crystal  case  theory  remark  result
hydrolytic Si–N scission mediated by aqueous H3PO4 in a Si(NH2)2(OH)-NHSiH3 cluster representing silicon nitride  3 added explicit waters, c(etchant) = 1 mol/L, along the associative path  ωB97M-V/C-PCM//B3LYP-D4  this method missed its lab check  Gibbs energy of the eighth transition state relative to the separated reactants (Si-N breaks, 25 °C) -17.0 kJ/mol; relative free energy of the product complex (PC) at 25 °C, with the sum of the isolated reactants set to zero -41.0 kJ/mol
the aqueous cleavage of the Si-N bond of SiH(NH2)2-NHSiH3 (a cluster model of hydrogen-rich nitride or polysilazane) by water (helped by H3PO4)  3 further explicit waters, etchant at 1 mol/L, associative path  LC-ωPBE-D3(BJ)/SMD//B3LYP-D4  this method missed its lab check; no saddle was found, so a constrained structure stands in for it  Gibbs energy of the eighth transition state relative to the separated reactants (Si-N breaks, 25 °C) -28.6 kJ/mol
the aqueous cleavage of the Si-N bond of Si(NH2)3-NHSi(OH)3 (a cluster model of silicon nitride) by HF with H3O⁺  3 further explicit waters, etchant at 1 mol/L, its parts already together, associative path  ωB97M-V/C-PCM//B3LYP-D4  this method missed its lab check  Gibbs energy of the eighth transition state relative to the separated reactants (Si-N breaks, 25 °C) -108.3 kJ/mol; relative free energy of the product complex (PC) at 25 °C, with the sum of the isolated reactants set to zero -198.5 kJ/mol